DFT results

## NbNi6Cd [P4/mmm, No. 123]
PET-OMat-S (machine-learned potential) results
atomic volume: 12.6 Å³/atom

## CuCN [P6mm, No. 183]
HSE06+D3 results
atomic volume: 18.0 Å³/atom

## K2Cd2OSe2 [C2/m], +1.5% biaxial strain in the (010) plane
PBEsol results
atomic volume: 25.4 Å³/atom

## Zn3SSeTe [Imm2, No. 44]
HSE06 results
atomic volume: 23.9 Å³/atom

## Sc2PtAg [P4/mmm, No. 123]
r2SCAN results
atomic volume: 18.7 Å³/atom

## Ga2AlPAs2 [P3m1, No. 156]
PBEsol results
atomic volume: 21.9 Å³/atom

## CdGaBiTe2Se2 [C2]
PBEsol results
atomic volume: 27.3 Å³/atom

## Hf4IrAu [P4/mmm, No. 123]
PBEsol results
atomic volume: 19.1 Å³/atom